First-principles data

Compound; Symmetry; System; Functional; Result
orthorhombic Sc2SiSb; Cmcm; (010) facet; the study of adsorption in HSE06+D4 (starting from r2SCAN's structures); ΔE_ads of O (HSE06-D4) -0.11 eV
NiPd2Hg2Al2; Cmmm; (010) surface; the study of adsorption in HSE06+D4 (starting from r2SCAN's structures); ΔE_ads of O (HSE06-D4) 2.45 eV
auricupride (AuCu3); -; (111) facet; the study of adsorption in HSE06+D4 (starting from r2SCAN's structures); "ΔE_ads of O (HSE06-D4) 1.27 eV; ΔE_ads(OH) at the HSE06-D4 level 0.08 eV; HSE06+D4 adsorption energy difference ΔE_O* − ΔE_OH* 1.19 eV"